Compound, Symmetry, System, Method, Remark, Result
gaseous SnBr3, -, name: tin tribromide, binary-encounter-Bethe (BEB) theory on Hartree-Fock orbitals with an ωB97M-V threshold, this method missed its lab check, peak total electron-impact ionization cross section 15.2 Å²
the reaction PH3* → PH2* + H* on Co/Si-terminated CoSi2(110), -, -, optB88-vdW//rev-vdW-DF2, not checked against measurements, reaction energy (each species adsorbed separately) 0.00 eV
amorphous HfO2 on an amorphous InGaZn4O7 substrate, -, "O atom (bonded to 1 Ga at 1.88 Å, 1 In at 2.13 Å and 1 Hf at 2.15 Å; bonded to the added Hf; 3.3 Å into the amorphous InGaZn4O7 from the interface) at Hf on Zn's site with added H (charge +3; 3.5 Å into the amorphous InGaZn4O7 from the interface) in a stack", r²SCAN ΔSCF on HSE06 geometries, atoms' shifts narrowly missed their lab check; one small model of the interface; includes a wider rearrangement of the stack, core-level O 1s binding-energy shift (relative to the mean line inside the amorphous InGaZn4O7 without the defect) 0.44 eV
"initially bare Ru(0001), then modified (added N: 1.3 per nm²)", -, "recoil ejection of N from the surface, kick along the outward normal to the N atom, which has 3 N-Ru bonds to the surface and is outermost, 0.76 nm² cell at 0 K, one trajectory after a recoil of 6.583 eV", r²SCAN molecular dynamics, -, force pulling the N back (at 5.9 fs) 5.37 eV/Å; force pulling the N back (at 13.69 fs) 4.03 eV/Å; force pulling the N back (at 26.27 fs) 1.23 eV/Å; force pulling the N back (at 42.99 fs) 0.45 eV/Å; force pulling the N back (at 65.45 fs) 0.19 eV/Å
the reaction Hf(CH3O)(MeCp)2(CH3)* → Hf(CH3O)(MeCp)(CH3)* + (MeCp)* on Hf/N-terminated HfN(100), -, -, harmonic transition-state theory on RPBE//rev-vdW-DF2, "only an estimate, as no saddle converged; the reactant is unbound in this method, so this means little", log10 of the forward rate constant in s⁻¹ (200 °C) 10.5; log10 of the forward rate constant in s⁻¹ (300 °C) 11.0; log10 of the forward rate constant in s⁻¹ (400 °C) 11.3
gaseous PdCpH, -, name: (cyclopentadienyl)hydridopalladium, binary-encounter-Bethe (BEB) theory on G0W0 levels//ωB97X-D3(BJ), not checked against measurements, total electron-impact ionization cross section at 8 eV 0.0804 Å²; total electron-impact ionization cross section at 10 eV 0.793 Å²; total electron-impact ionization cross section at 12 eV 2.02 Å²; total electron-impact ionization cross section at 15 eV 4.41 Å²; total electron-impact ionization cross section at 20 eV 8.50 Å²; total electron-impact ionization cross section at 30 eV 14.2 Å²
HfSiO4, I41/amd, "P on Si's site next to Ti on Hf's site, charge -3, spin 1, about C1 symmetry, nucleus: Hf with 8 O at 2.11 to 2.35 Å, 3.55 Å from the atom with the most spin", PBEsol on HSE06 geometries, -, net spin on the atom (in its Voronoi cell) 0.013 electrons
unsupported 6-cation-layer ZrO2 (-111) slab cleaved from the monoclinic P21/c phase, -, "bare, doped with 1 Hf for Zr per 44 Å² cell, dopants in the second cation layer", r²SCAN on r²SCAN+rVV10 geometries, not checked against measurements, solution energy (taking up monoclinic HfO2 and giving off monoclinic ZrO2) 0.003 eV per Hf; change on doping in the vacuum-level step (face near the dopants minus far face) 0.02 eV
gaseous VO2(OH), -, name: hydroxodioxovanadium, G0W0@ωB97X-D3(BJ)//ωB97X-D3(BJ), not checked against measurements, "binding energy of occupied level 1 (counted from the highest, with levels of like energy grouped) 11.4 eV; binding energy of occupied level 2 (counted from the highest, with levels of like energy grouped) 12.2 eV; binding energy of occupied level 3 (counted from the highest, with levels of like energy grouped) 12.5 eV; binding energy of occupied level 4 (counted from the highest, with levels of like energy grouped) 13.1 eV; binding energy of occupied level 5 (counted from the highest, with levels of like energy grouped) 13.5 eV; binding energy of occupied level 6 (counted from the highest, with levels of like energy grouped) 14.0 eV"
a Ge dangling bond (backed by three Ge) near the interface of GeO2 on Ge(001), -, "0.9 Å into the Ge from interface 1, total charge 0, reaction: Ge-H → bare Ge + H on a nearby anion", HSE06, one path at one site in one model; not checked against measurements, forward barrier 0.65 eV; reverse barrier 0.23 eV; reaction energy (final less initial state) 0.41 eV
"PtSSe-on-SnS2 bilayer, with the PtSSe layer ordered S-Pt-Se upward, going from AbC AcB to AbC BaC stacking by sliding", -, "sites lettered from the bottom, anions in capitals, strained to a common lattice", optB86b-vdW, not checked against measurements; sensitive to the choice of valence shells, interlayer binding energy (in AbC BaC stacking) 21.59 meV/Å²; sliding barrier (out of AbC BaC stacking) 21.77 meV per unit cell; sliding barrier per area (out of AbC BaC stacking) 1.891 meV/Å²; sliding barrier (out of AbC AcB stacking) 16.70 meV per unit cell; peak interlayer shear stress (out of AbC BaC stacking) 469 MPa
otherwise H-terminated Si(110), -, "band of the Si-H stretch of SiH bonded to three Si (2 modes per cell) beside the reacting site before the step SiH3CH3(g) → SiH3* + CH3* (at two bonded surface atoms (bare Si and bare Si)), 1.3 nm² cell", r²SCAN+rVV10, -, mean length of the stretching bonds 1.493 Å; Cartesian force constant between the bond's two atoms (along the bond) 16.0 eV/Å²
amorphous In-Ga-O with In:Ga = 3:1, -, "O atom (bonded to 4 In; to 3 In without the defect; 2.83 Å from the defect) at an O vacancy (charge 0; the missing O was bonded to 3 In and 1 Ga; nearest metals In at 1.5 Å, In at 2.4 Å, Ga at 2.5 Å, In at 2.6 Å and In at 2.8 Å)", r2SCAN, not checked against measurements; a learned potential made the glass; it may ionize in a larger cell; includes a lasting rearrangement of the glass; with the core hole its sign may differ, initial-state O 1s binding-energy shift (relative to its element's mean in the defect-free film) -0.18 eV; initial-state O 1s binding-energy shift (relative to the same atom without the defect) 0.38 eV
amorphous Al2O3 on an amorphous InGaZnO4 substrate, -, "O vacancy with added S (charge +4; 5.3 Å into the amorphous Al2O3 from the interface; nearest its centre are S at 0.0 Å, O at 1.6 Å and O at 1.6 Å) in a stack", PBEsol on HSE06 geometries, atoms' shifts narrowly missed their lab check; one small model of the interface; includes a wider rearrangement of the stack; atoms move off their sites, "initial-state O 1s binding-energy shift caused by the defect (one atom 2.7 Å from the defect's centre, the highest in value of 3 sorts there) 1.71 eV; initial-state Al 2p binding-energy shift caused by the defect (one atom 2.8 Å from the defect's centre) 1.89 eV; initial-state O 1s binding-energy shift caused by the defect (one atom 2.9 Å from the defect's centre) 1.28 eV; initial-state O 1s binding-energy shift caused by the defect (one atom 3.0 Å from the defect's centre, the lower in value of 2 sorts there) 1.19 eV; initial-state O 1s binding-energy shift caused by the defect (one atom 3.0 Å from the defect's centre, the higher in value of 2 sorts there) 1.50 eV; initial-state Al 2p binding-energy shift caused by the defect (one atom 3.0 Å from the defect's centre) 1.49 eV"
"O-covered Pt(111) (0.25 ML, fcc sites, 2×2)", -, "C atom (in C5H4N; bonded to H, N and C) of reacted pyridine (split into C5H4N (on O and Pt) and H (on Pt)), coverage 0.94 per nm²", PBEsol ΔSCF on r²SCAN+rVV10 geometries, not checked against measurements; other products may be lower, "core-level C 1s binding-energy shift (relative to C bonded to H, N and C in gaseous pyridine, after adding the adsorbate-free surface's work function) -0.89 eV"
reaction Zr(CH3)(Cp)* → Zr(CH3)* + (Cp)* on Al-terminated D023-ZrAl3(110), -, -, harmonic transition-state theory on optB88-vdW//rev-vdW-DF2, the same calculation in rev-vdW-DF2 missed its lab check on barriers, "log10 of the forward rate constant in s⁻¹ (200 °C) -9.8; log10 of the forward rate constant in s⁻¹ (300 °C) -5.6; log10 of the forward rate constant in s⁻¹ (400 °C) -2.6; log10 of the backward rate constant in s⁻¹ (300 °C, per site at unit coverages) 4.4"
"CH2CHCHC* → CHCHCHC* + H*, Al/Cu-terminated η2-CuAl(001), axes b < c < a", -, -, harmonic transition-state theory on r²SCAN+rVV10//rev-vdW-DF2, the same calculation in rev-vdW-DF2 missed its lab check on barriers, "log10 of the forward rate constant in s⁻¹ (200 °C) 3.0; log10 of the forward rate constant in s⁻¹ (300 °C) 4.7; log10 of the forward rate constant in s⁻¹ (400 °C) 5.9; log10 of the backward rate constant in s⁻¹ (300 °C, per site at unit coverages) 7.9"
α-alumina, R-3c, "Mn atom occupying an Al lattice site (MnAl), net spin 4 μB at charge 0 and 5 μB at charge -1", r²SCAN + one-dimensional multiphonon theory with HSE06 coupling, "from an extrapolated curve; other routes probably dominate; such values missed their lab check badly, and real capture can be far faster", direct multiphonon capture cross-section at 300 K (hole capture at charge -1) 3.7e-21 cm²
H2O2* → 2 OH* on Mo(110) with 2.3 EtCp/nm² preadsorbed, -, 1.75 nm² cell, r²SCAN+rVV10//rev-vdW-DF2, "the same calculation in rev-vdW-DF2 missed its lab check on clean surfaces' barriers; an adsorbed state may be short-lived; no saddle, as the path falls straight to the products; the top lies below the separated reactants or products", energy of the proposed path's top above the adsorbed reactant -0.01 eV
bare Cu(111), -, "C atom (in C4H12N2Ti; bonded to 3 H and N; C-N 1.44 Å; one of 3 alike) of the adsorbed product of the step Ti(NMe2)3* → Ti(NMe2)2* + NMe2* (earlier: Ti(NMe2)4 dissociates at its bond to NMe2), coverage 1.14 per nm²", RPBE ΔSCF on r²SCAN+rVV10 geometries, not checked against measurements; the product may have lower forms, "core-level C 1s binding-energy shift (relative to C bonded to 3 H and N in gaseous Ti(NMe2)4, a mean over 8 such atoms, after adding the adsorbate-free surface's work function) -0.39 eV"
rutile titanium dioxide, P4_2/mnm, "Mn atom occupying a Ti lattice site (MnTi), net spin 3 μB at charge 0 and 4 μB at charge -1", HISS, depends on the cell's size; this method missed its lab check, transition level above valence band (0/-1) 1.75 eV; transition level below conduction band (0/-1) 2.41 eV
amorphous In-Ga-Zn-O (In:Ga:Zn = 10:1:1), -, O atom (of those within 4 Å) whose 1s level changes most at an O vacancy (charge 0), r2SCAN, such values missed their lab check; a learned potential made the glass; some sites may ionize in a larger cell; some sites aren't minima in HSE06; some sites include a lasting rearrangement of the glass, size of the quadrupole coupling C_Q of ¹⁷O (mean over the 8 sites where it's bonded to 4 In) 2.43 MHz
the gas-phase ion-pair formation e⁻ + SbCl3(PMe3) → SbCl2(PMe3)⁺ + Cl⁻ + e⁻, -, -, ωB97M-V//ωB97X-D3(BJ), not checked against measurements, thermochemical threshold energy at 0 K 5.54 eV
substitutional bismuth on an ruthenium site in a-Ru50Zr50, -, mean over sites, PBEsol on r²SCAN geometries, not checked against measurements; a learned potential made the glass; only 2 sites gave a value; sites were chosen for an easy hop of the host's atom, barrier to hop into a neighbouring Ru vacancy 0.83 eV
product complex of the gas-phase protolysis Ir(acac)3 + HI → Ir(acac)2I + Hacac, -, "singlet; Hacac: acetylacetone (enol), acac: acetylacetonate", PW6B95-D3(BJ)//ωB97X-D3(BJ), not checked against measurements, enthalpy at 298 K relative to the separated reactants -52.1 kJ/mol
"vacancy-compensated Y-doped Pca2₁ Hf0.5Zr0.5O2, Y on 12.5% of cation sites and vacancies on 3.12% of O sites", -, "clamped to the polar phase's (111) plane at +2% biaxial strain, in its own lowest orientation, one quasi-random Hf14Zr14Y4O62 cell", PBEsol, not checked against measurements; the polar phase is strongly distorted; the best-oriented polar phase is strongly distorted, energy relative to the polar Pca21 film 0.0 meV per formula unit
the reaction AlI3* → AlI2* + I* on Al-terminated γ-TiAl(110) precovered with 3.7 CH3CH(CH3)O per nm², -, 1.37 nm² cell, harmonic transition-state theory on RPBE//rev-vdW-DF2, "the surface itself rearranges; the layer rearranges into a higher form than its reference, and a lower one may exist; it may split as it lands; the saddle has no imaginary mode on a rigid slab; the search may have missed a lower arrangement of the layer; the barrier may be too low, as DFT didn't follow the whole path; an earlier saddle may be higher; may be too fast, as any rise to the separated fragments isn't counted; the reactant is unbound in this method, so this means little", log10 of the forward rate constant in s⁻¹ (200 °C) 10.9; log10 of the forward rate constant in s⁻¹ (300 °C) 11.1; log10 of the forward rate constant in s⁻¹ (400 °C) 11.3
antipolar orthorhombic (Pbca) ZrO2 with La on 6.25% of the cation sites and Nb on 6.25% of the cation sites, -, "clamped to the polar phase's (001) plane at +2% biaxial strain, in its own lowest orientation, one quasi-random Zr28La2Nb2O64 cell", r2SCAN, not checked against measurements, energy relative to the polar Pca21 film -2.3 meV per formula unit
gas-phase proton-transfer reaction Al(CH3)3 + CH3SH → Al(CH3S)(CH3)2 + CH4, -, -, CCSD(T)//ωB97X-D3(BJ), -, reaction enthalpy at 298 K -115.3 kJ/mol
gaseous Zr(NCO)(NMe2)3, -, name: tris(dimethylamido)(isocyanato)zirconium, ωB97M-V//ωB97X-D3(BJ), -, Zr 4d share of the extra electron's orbital in the relaxed anion 81 %; Zr 5s share of the extra electron's orbital in the relaxed anion 8 %; C 2p share of the extra electron's orbital in the relaxed anion 4 %; root-mean-square radius of the extra electron's orbital in the relaxed anion 1.8 Å
OsAl, Pm-3m, "Ni migration by the vacancy mechanism, on Al's site, paired with a vacancy of Al", optB86b-vdW on r²SCAN geometries, not checked against measurements; an upper bound; activation energies built on it missed their lab check, migration barrier (in all three dimensions) 3.64 eV; top of the highest hop in which the guest moves (above the lowest guest-vacancy pair) 1.64 eV
gaseous TaS2, -, name: tantalum disulfide, binary-encounter-Bethe (BEB) theory on G0W0 levels//ωB97X-D3(BJ), not checked against measurements, total electron-impact ionization cross section at 70 eV 14.2 Å²; total electron-impact ionization cross section at 100 eV 13.1 Å²; total electron-impact ionization cross section at 200 eV 9.68 Å²; total electron-impact ionization cross section at 500 eV 5.39 Å²; total electron-impact ionization cross section at 1000 eV 3.20 Å²